Calculated properties

[rev-vdW-DF2//r²SCAN+rVV10] amorphous HfO2 with 6.7 OH per nm², reaction O-H* + ZrCp(NMe2)3 → O-Zr(C5H5)(NMe2)2* + HNMe2 (ZrCp(NMe2)3 = (cyclopentadienyl)tris(dimethylamido)zirconium) at a full inhibitor layer of butanethiol (bound by BuSH + OH* → C4H9S* + H2O; 3.3 per nm²), less one molecule per cell,, 1.19 nm² cell (remark: not checked against measurements; one patch of a glass that a learned potential made): energy of the adsorbed products relative to the separated reactants = -1.18 eV
[rev-vdW-DF2//r²SCAN+rVV10] a-SiO₂ with an OH site density of 4.1 sites/nm², reaction O-H* + Ta(NtBu)(NMe2)3 → O-Ta(NtBu)(NMe2)2* + HNMe2 (Ta(NtBu)(NMe2)3 = (tert-butylimido)tris(dimethylamido)tantalum) at a full inhibitor layer of (dimethylamino)trimethylsilane (bound by SiMe3(NMe2) + H* → SiC3H9* + C2H7N; 2.8 per nm²), less one molecule per cell,, 1.45 nm² supercell (remark: not checked against measurements; one patch of a glass that a learned potential made; the slab has a lower form): energy of the adsorbed products relative to the separated reactants = -1.32 eV, E(separated products) − E(separated reactants) = -0.69 eV
[r²SCAN+rVV10] clean TiN(100), reaction [C2H3O2]* + Mo(CO)6 → [C2H3O2]Mo(CO)5* + CO at a full inhibitor layer of acetic acid (bound by AcOH → C2H3O2* + ½ H2; 5.6 per nm²), less one molecule per cell,, 1.78 nm² supercell (remark: not checked against measurements; other bonds change too): energy of the adsorbed products relative to the separated reactants = 0.20 eV
[rev-vdW-DF2//r²SCAN+rVV10] amorphous MoO₃, OH coverage 4.1 nm⁻² (native MoOx model), reaction C4H12NOSi* + H2O → C4H13NOSi + OH* at a full inhibitor layer of bis(dimethylamino)dimethylsilane (bound by SiMe2(NMe2)2 + H* → SiC4H12N* + C2H7N; 2.0 per nm²), 1.46 nm² supercell (remark: r2SCAN+rVV10 missed its lab check on layers' densities and losses; one patch of a glass that a learned potential made): E(separated products) − E(separated reactants) = 0.76 eV
[rev-vdW-DF2//r²SCAN+rVV10] bare copper(111), reaction Ru(dmpd)2 → C14H21Ru* + H* (by C-H scission; Ru(dmpd)2 = bis(2,4-dimethylpentadienyl)ruthenium) at a full inhibitor layer of butanethiol (bound by BuSH → C4H9S* + ½ H2; 6.1 per nm²), less one molecule per cell,, 1.48 nm² supercell (remark: not checked against measurements; a product has no bond to the surface, and might desorb; a surface atom is drawn up, over an unknown barrier): energy of the adsorbed products relative to the separated reactants = 1.71 eV
[optB88-vdW//r²SCAN+rVV10] (2×2)-O/Ru(0001) with 1/4 ML of O at hcp sites, reaction MoCl5 → MoCl4* + Cl* at a full inhibitor layer of aniline (bound by aniline → C6H6N* + ½ H2; 4.0 per nm²), 1.76 nm² supercell (remark: not checked against measurements): energy of the adsorbed products relative to the separated reactants = -0.99 eV